Formula	System	Functional	Result
polar Pca2₁ phase of HfO₂ with 6.25 cat.% Gd and compensating vacancies on 1.56% of O sites	in-plane lattice fixed to the polar phase's (111) plane at +2% biaxial strain, most stable orientation of this phase, one Hf₃₀Gd₂O₆₃ special quasirandom structure	r2SCAN+rVV10	mean Bader charge of Gd 2.20 e; mean Bader charge of Hf 2.73 e; mean Bader charge of O -1.37 e
vacancy-compensated Gd-doped Hf₀.₅Zr₀.₅O₂ in the antipolar Pbca structure, 12.5% Gd on cation sites, 3.12% V_O on O sites	in-plane lattice fixed to the polar phase's (001) plane at 0% biaxial strain, most stable orientation of this phase, one Hf₁₄Zr₁₄Gd₄O₆₂ special quasirandom structure	r2SCAN+rVV10	mean Bader charge of Gd 2.21 e; mean Bader charge of Hf 2.72 e; mean Bader charge of Zr 2.68 e; mean Bader charge of O -1.36 e